Q: What does r2SCAN give for cubic Na2NbO6Ta (Fm-3m) (+1% strain applied along the [110] axis)?
A: The mean electron mass is 0.43 m_e.